Calculated properties

We ran DFT-PBEsol on the (001) surface of Sc4FeBi [C2/c] (7.7 Å film) and found that its work function is 3.3 eV.

When the (001) facet of americium monophosphide [Fm-3m] (11.3 Å film) is calculated with PBEsol+D4, the work function is 3.7 eV.